{"formula": "single Cu adatom at an A-type step on Cu(111) with Si in every other edge site", "xc": "r2SCAN+rVV10", "remark": "this method missed its lab check on metal adatoms; the added element's arrangement is assumed", "adatom adsorption energy at the lower step edge, referenced to the isolated atom (negative if bound) [eV]": -3.888}